DFT results

C14H17N3O4 (P-1) by r2SCAN+rVV10 → ΔE_f -0.24 eV per atom
PuAcN3 (C2/m) by r²SCAN → ΔE_f -1.30 eV per atom
CsH2I3 (P-1) by r2SCAN+rVV10 → ΔE_f -0.59 eV per atom
BaLaAgS3 (Pnma) by r2SCAN+rVV10 → ΔE_f -1.94 eV per atom